- NaLi$_{2}$AgI$_{4}$ in I-42m, tetragonal, -4.5% uniaxial strain along [110]: hybrid DFT (HSE06) calculated electronic band gap 4.11 eV
- Sr2ZnTe2F2 in P-4m2: RS-DDH calculated electronic band gap 3.02 eV
- La2NiTe in R-3m: hybrid DFT (HSE06) calculated electronic band gap 0.00 eV
- Mg4Zn2S4TeSe in Cm, +1.5% shear strain between [001] and [010]: M06-HF calculated electronic band gap 7.86 eV